Within MVS, AlCuNiTi (110) (F-43m) (10.4 Å film) is found to have an E_vac − EF of 4.39 eV.

The (11-20) surface of Ti4AlSnC2 (P-6m2) (7.7 Å film) was studied in hybrid DFT (HSE06), where its E_vac − EF equals 3.43 eV.

Within HISS, Ag3BaSb2 (110) (C2/m) (13.2 Å film) is found to have an E_vac − EF of 3.58 eV.

SnAuCu (110) (F-43m) (8.6 Å film) was studied in TM (remark: doubtful), where its E_vac − EF equals 4.52 eV.